Calculated properties

RbGaH4 (F-43m, cubic), biaxial ε∥ = -0.5%, (111) plane / DFT-PBEsol / elastic strain energy: 0.050 meV per atom / average of the two in-plane principal stresses (tension taken as positive): -0.095 GPa
Mg2CaBN3 (P6_3/mmc, hexagonal), biaxial ε∥ = -1.5%, (0001) plane / MACE-MPA-0 (machine-learned potential) / elastic strain energy: 4.182 meV per atom / average of the two in-plane principal stresses (tension taken as positive): -3.179 GPa
chalcopyrite CdSnAs2, ε_biax = -1.5% in the (100) plane, all other strains zero / DFT (r2SCAN) / elastic strain energy: 4.979 meV per atom / average of the two in-plane principal stresses (tension taken as positive): -1.930 GPa
moganite (SiO2) (C2/c, monoclinic), biaxial ε∥ = +3%, (100) plane / BKS (force field) (remark: doubtful) / elastic strain energy: 9.174 meV per atom / average of the two in-plane principal stresses (tension taken as positive): 3.894 GPa